Computed values

SSn (space group Pmn2_1)
functional: rev-vdW-DF2
mass density: 5.100 g/cm³
average nearest-neighbor distance: 2.894 Å
length of lattice vector a: 4.102 Å
b: 5.831 Å
lattice constant c: 4.105 Å
mean distance d_avg of the 3 nearest atoms from the S site: 2.898 Å
measured: SSn (orthorhombic, Pnma): density = 5.22 g/cm³ (298 K)

Ba2CdIn7 (space group P-4m2)
functional: DFT (r2SCAN)
mass density: 6.619 g/cm³
average nearest-neighbor distance: 3.074 Å
length of lattice vector a: 4.951 Å
lattice constant c: 12.19 Å
mean distance d_avg of the 4 nearest atoms from the Cd site: 2.953 Å

Al2N4SnZn (space group I-42m)
functional: DFT-PBEsol
mass density: 5.155 g/cm³
average nearest-neighbor distance: 1.942 Å
length of lattice vector a: 4.547 Å
lattice constant c: 9.163 Å
mean distance d_avg of the 4 nearest atoms from the Sn site: 2.058 Å

BiCuS2 (space group I-42d)
functional: DFT (r2SCAN)
mass density: 5.778 g/cm³
average nearest-neighbor distance: 2.417 Å
length of lattice vector a: 5.856 Å
mean distance d_avg of the 4 nearest atoms from the Bi site: 2.733 Å
measured: BiCuS2 (emplectite, Pnma): density = 6.38 g/cm³ (298 K, specific gravity)

Ge4Ni (space group P3_121)
functional: DFT (r2SCAN)
mass density: 6.965 g/cm³
average nearest-neighbor distance: 2.474 Å
length of lattice vector a: 6.100 Å
lattice constant c: 7.751 Å
mean distance d_avg of the 8 nearest atoms from the Ni site: 2.495 Å

AlCsS2 (space group C2/c)
functional: hybrid DFT (HSE06)
mass density: 2.916 g/cm³
average nearest-neighbor distance: 2.618 Å
length of lattice vector a: 7.639 Å
b: 12.45 Å
lattice constant c: 5.787 Å
conventional unit-cell parameter β: 112.0 °

Nb2TiTa2C5 (space group R3m)
functional: DFT-PBEsol
mass density: 10.09 g/cm³
average nearest-neighbor distance: 2.202 Å
length of lattice vector a: 3.128 Å
lattice constant c: 38.20 Å
mean distance d_avg of the 6 nearest atoms from the Nb site: 2.224 Å

Al6MoTi (space group C2/m)
functional: DFT (r2SCAN)
mass density: 4.193 g/cm³
average nearest-neighbor distance: 2.679 Å
length of lattice vector a: 9.231 Å
b: 3.775 Å
lattice constant c: 7.623 Å
conventional unit-cell parameter β: 114.3 °